Computed values

Zr3Rh (Cmcm)
functional: DFT-r2SCAN
ρa(300 K): 59 μΩ-cm
electrical resistivity along the b axis at room temperature: 120 μΩ-cm
c-axis resistivity at room temperature: 93 μΩ-cm
lab value: Zr3Rh (amorphous): resistivity 220 μΩ cm